CsAg2CeCl6 in R3 (fixed CsNa2CeCl6 cell) was studied in DFT-PBEsol, where its mean nearest-neighbour (NN) spacing equals 2.798 Å and its ⟨d⟩ from the Ag site to its 6 NNs equals 2.801 Å.
K2O in Pnma was studied in DFT (r2SCAN), where its lowest optical phonon frequency at Γ (imaginary shown as negative) equals 66.57 cm^-1, its mean clamped-ion dielectric constant equals 3.019 and its long-wavelength refractive index n∞ averaged over polarisation directions equals 1.738.
AgCuCdGeSeS3 in P1 was studied in SOGGA, where its enthalpy of formation equals -0.34 eV/atom.
Within PBE0, In2NP in P3m1 (at a pressure of 1 GPa) is found to have a calculated electronic band gap of 0.41 eV.